r2SCAN predicts that cubic YZrAl4 (No. 216) has a bulk modulus K of 102 GPa. r2SCAN gives cubic CuAl2S4 (No. 227) a dip position in the reflection spectrum of 680 nm and a R_min at the reflectivity dip of 2 %. r2SCAN+rVV10 gives CdAlAsSe (R3m) an electric field gradient Vzz at As of 0.41 ×10²¹ V/m², an As quadrupolar asymmetry parameter ηQ of 0.00, a magnitude of e²qQ/h at the As site of 3.12 MHz, a frequency of the uppermost As NQR line of 1.56 MHz, an electric field gradient Vzz at Se of 7.82 ×10²¹ V/m² and a Se quadrupolar asymmetry parameter ηQ of 0.00. r2SCAN gives Li3Ca2NbO6 (C2/m) an electron effective mass m* of 2.60 m₀. r2SCAN+U+rVV10 predicts that orthorhombic MnF4 (No. 62) has a hole effective mass along b of 7.0 m₀. r2SCAN predicts that orthorhombic Y2Pa2Se7 (No. 44) has an energy above the convex hull of 37 meV atom⁻¹, a cohesive energy Ec of 5.37 eV per atom, a theoretical density of 7.33 g cm⁻³ and a heat of formation with spin-orbit effects included of -1.856 eV per atom. r2SCAN+rVV10 predicts that rhombohedral K2IBr (No. 166) has a mn* parallel to the (001) plane of 0.38 m₀ and an electron effective mass me* along the c direction of 0.36 m₀. r2SCAN+rVV10 predicts that rhombohedral GeP (No. 160) has a volume-normalised absorption cross-section of a small spherical particle in water over 400–700 nm of 2.0 μm²/μm³ and a volume-normalised absorption cross-section of a small spherical particle in water over 700–1350 nm of 0.05 μm²/μm³. r2SCAN predicts that rhombohedral Y4RhCu2Zn (No. 166) has a CIELAB lightness L* of 70, a CIELAB a* (+ red, − green) of 0.00, a b* (CIELAB color) of 2 and a chroma C* of 2. As measured, Ca(OH)2 (P-3m1) has a bulk modulus of 33 GPa. r2SCAN gives monoclinic Ca(OH)2 (No. 15) a bulk modulus K of 56 GPa. r2SCAN predicts that MnCoAl2 (I4/mmm) has a 3d orbital population per Mn atom (occupied states) of 5.9, a mean energy of the filled manganese 3d states measured from the Fermi level of -2.72 eV, a 3d orbital population per Co atom (occupied states) of 8.0, a mean energy of the filled cobalt 3d states measured from the Fermi level of -1.89 eV, a 3p orbital population per Al atom (occupied states) of 2.4 and a mean energy of the filled aluminum 3p states measured from the Fermi level of -4.11 eV. r2SCAN predicts that IrCuAl2 (Cmme) has an enthalpy of formation of -0.72 eV per atom. r2SCAN+rVV10 predicts that rhombohedral C16H39NaO6Si3 (No. 146) has an energy above the convex hull of 253 meV atom⁻¹, a cohesive energy Ec of 4.18 eV per atom and a theoretical density of 1.28 g cm⁻³. HSE06 gives orthorhombic Mg14FeCrO16 (No. 47) a computed E_gap of 2.63 eV. r2SCAN+rVV10 gives C10H12Br2CuN4O2 (P-1) a magnetization M of 0.00 Bohr magnetons per atom. r2SCAN gives La4Ag2ZnAl (R-3m) a volume-normalised absorption cross-section of a small spherical particle in water over 400–700 nm of 22 μm²/μm³ and a volume-normalised absorption cross-section of a small spherical particle in water over 700–1350 nm of 6.0 μm²/μm³.